DFT results

3C-SiC (F-43m), Mn on Si's site, in its lowest form at each charge / HSE06 (remark: not checked against measurements) / transition level above the valence band top at a hydrostatic volume change of -1.5% (+1/0) 1.197 eV / transition level above the valence band top at a hydrostatic volume change of +1.5% (+1/0) 1.119 eV / transition level above the valence band top at -2% biaxial strain in the (001) plane in the most favourable orientation (+1/0) 0.968 eV / transition level above the valence band top at +2% biaxial strain in the (001) plane in the most favourable orientation (+1/0) 0.857 eV / transition level above the valence band top at -1% strain under uniaxial stress along [110] in the most favourable orientation (+1/0) 1.062 eV / transition level above the valence band top at +1% strain under uniaxial stress along [110] in the most favourable orientation (+1/0) 1.054 eV
beta-silicon nitride, point defect Taᵢ, lowest-energy structure taken separately for each charge / HSE06 (remark: the supercell may bias an open shell's anisotropy; not checked against measurements) / transition level above the valence band top at a hydrostatic volume change of -1.5% (+1/0) 3.738 eV / transition level above the valence band top at a hydrostatic volume change of +1.5% (+1/0) 3.729 eV / transition level above the valence band top at -2% biaxial strain in the (001) plane (+1/0) 3.530 eV / transition level above the valence band top at +2% biaxial strain in the (001) plane (+1/0) 3.915 eV / transition level above the valence band top at -1% strain under uniaxial stress along [100] in the most favourable orientation (+1/0) 3.731 eV / transition level above the valence band top at +1% strain under uniaxial stress along [100] in the most favourable orientation (+1/0) 3.803 eV
wurtzite zinc oxide (P6₃mc), (V_Zn + Li_Zn) complex, lowest-energy structure taken separately for each charge / HSE06 (remark: the pair may not be bound; its two charges lie on unlike sites or axes; not checked against measurements) / transition level above the valence band top at a hydrostatic volume change of -1.5% (-2/-3) 2.046 eV / transition level above the valence band top at a hydrostatic volume change of +1.5% (-2/-3) 2.014 eV / transition level above the valence band top at -2% biaxial strain in the (001) plane (-2/-3) 2.072 eV / transition level above the valence band top at +2% biaxial strain in the (001) plane (-2/-3) 1.991 eV / transition level above the valence band top at -1% strain under uniaxial stress along [100] in the most favourable orientation (-2/-3) 2.024 eV / transition level above the valence band top at +1% strain under uniaxial stress along [100] in the most favourable orientation (-2/-3) 2.011 eV
sphalerite (zinc sulfide), point defect P_S, lowest-energy structure taken separately for each charge / HSE06 (remark: not checked against measurements) / transition level above the valence band top at a hydrostatic volume change of -1.5% (+1/0) 0.549 eV / transition level above the valence band top at a hydrostatic volume change of +1.5% (+1/0) 0.761 eV / transition level above the valence band top at -2% biaxial strain in the (001) plane in the most favourable orientation (+1/0) 0.613 eV / transition level above the valence band top at +2% biaxial strain in the (001) plane in the most favourable orientation (+1/0) 0.714 eV / transition level above the valence band top at -1% strain under uniaxial stress along [110] in the most favourable orientation (+1/0) 0.633 eV / transition level above the valence band top at +1% strain under uniaxial stress along [110] in the most favourable orientation (+1/0) 0.670 eV
wurtzite GaN (P63mc), Ni on Ga's site, in its lowest form at each charge / HSE06 (remark: not checked against measurements) / transition level above the valence band top at a hydrostatic volume change of -1.5% (0/-1) 1.739 eV / transition level above the valence band top at a hydrostatic volume change of +1.5% (0/-1) 1.647 eV / transition level above the valence band top at +2% biaxial strain in the (001) plane (0/-1) 1.483 eV / transition level above the valence band top at -1% strain under uniaxial stress along [100] in the most favourable orientation (0/-1) 1.652 eV / transition level above the valence band top at +1% strain under uniaxial stress along [100] in the most favourable orientation (0/-1) 1.630 eV
wurtzite aluminum nitride (P6₃mc), point defect Hg_Al, lowest-energy structure taken separately for each charge / HSE06 (remark: not checked against measurements) / transition level above the valence band top at a hydrostatic volume change of -1.5% (0/-1) 1.242 eV / transition level above the valence band top at a hydrostatic volume change of +1.5% (0/-1) 1.220 eV / transition level above the valence band top at -2% biaxial strain in the (001) plane (0/-1) 1.292 eV / transition level above the valence band top at +2% biaxial strain in the (001) plane (0/-1) 1.130 eV / transition level above the valence band top at -1% strain under uniaxial stress along [100] in the most favourable orientation (0/-1) 1.249 eV / transition level above the valence band top at +1% strain under uniaxial stress along [100] in the most favourable orientation (0/-1) 1.213 eV
monoclinic HfO2 (P21/c), interstitial Ru, in its lowest form at each charge / HSE06 (remark: the spin is unsure; the supercell may bias an open shell's anisotropy; not checked against measurements) / transition level above the valence band top at a hydrostatic volume change of -1.5% (+2/+1) 2.694 eV / transition level above the valence band top at a hydrostatic volume change of +1.5% (+2/+1) 2.723 eV / transition level above the valence band top at -2% biaxial strain in the (001) plane (+2/+1) 2.729 eV / transition level above the valence band top at +2% biaxial strain in the (001) plane (+2/+1) 2.725 eV / transition level above the valence band top at -1% strain under uniaxial stress along [100] (+2/+1) 2.735 eV / transition level above the valence band top at +1% strain under uniaxial stress along [100] (+2/+1) 2.665 eV
alpha-quartz SiO2 (P3221), As on O's site, in its lowest form at each charge / HSE06 (remark: the spin is unsure; the supercell may bias an open shell's anisotropy; not checked against measurements) / transition level above the valence band top at a hydrostatic volume change of -1.5% (+1/0) 2.557 eV / transition level above the valence band top at a hydrostatic volume change of +1.5% (+1/0) 2.466 eV / transition level above the valence band top at -2% biaxial strain in the (001) plane (+1/0) 2.658 eV / transition level above the valence band top at +2% biaxial strain in the (001) plane (+1/0) 2.329 eV / transition level above the valence band top at -1% strain under uniaxial stress along [100] in the most favourable orientation (+1/0) 2.568 eV / transition level above the valence band top at +1% strain under uniaxial stress along [100] in the most favourable orientation (+1/0) 2.493 eV
m-zirconia, point defect Pd_Zr, lowest-energy structure taken separately for each charge / HSE06 (remark: the supercell may bias an open shell's anisotropy; not checked against measurements) / transition level above the valence band top at a hydrostatic volume change of -1.5% (-1/-2) 2.399 eV / transition level above the valence band top at a hydrostatic volume change of +1.5% (-1/-2) 2.319 eV / transition level above the valence band top at -2% biaxial strain in the (001) plane (-1/-2) 2.795 eV / transition level above the valence band top at +2% biaxial strain in the (001) plane (-1/-2) 2.100 eV / transition level above the valence band top at -1% strain under uniaxial stress along [100] (-1/-2) 2.372 eV / transition level above the valence band top at +1% strain under uniaxial stress along [100] (-1/-2) 2.351 eV
alpha-quartz germanium dioxide, (V_O + V_O) complex, lowest-energy structure taken separately for each charge / HSE06 (remark: the supercell may bias an open shell's anisotropy; its two charges lie on unlike sites or axes; not checked against measurements) / transition level above the valence band top at a hydrostatic volume change of -1.5% (0/-1) 5.220 eV / transition level above the valence band top at a hydrostatic volume change of +1.5% (0/-1) 5.126 eV / transition level above the valence band top at -2% biaxial strain in the (001) plane (0/-1) 5.242 eV / transition level above the valence band top at +2% biaxial strain in the (001) plane (0/-1) 5.068 eV / transition level above the valence band top at -1% strain under uniaxial stress along [100] in the most favourable orientation (0/-1) 5.201 eV / transition level above the valence band top at +1% strain under uniaxial stress along [100] in the most favourable orientation (0/-1) 5.170 eV
zinc-blende SiGe (F-43m), vacancy of Ge next to a vacancy of Si, an ordered alloy, in its lowest form at each charge / HSE06 (remark: the spin is unsure; not checked against measurements) / transition level above the valence band top at a hydrostatic volume change of -1.5% (-2/-3) 0.995 eV
A-lanthanum oxide, point defect Al_La, lowest-energy structure taken separately for each charge / HSE06 (remark: the supercell may bias an open shell's anisotropy; unreliable, as a carrier is only weakly bound; not checked against measurements) / transition level above the valence band top at a hydrostatic volume change of -1.5% (0/-1) 4.857 eV / transition level above the valence band top at a hydrostatic volume change of +1.5% (0/-1) 4.815 eV / transition level above the valence band top at -2% biaxial strain in the (001) plane (0/-1) 4.920 eV / transition level above the valence band top at +2% biaxial strain in the (001) plane (0/-1) 4.662 eV / transition level above the valence band top at -1% strain under uniaxial stress along [100] in the most favourable orientation (0/-1) 4.808 eV / transition level above the valence band top at +1% strain under uniaxial stress along [100] in the most favourable orientation (0/-1) 4.802 eV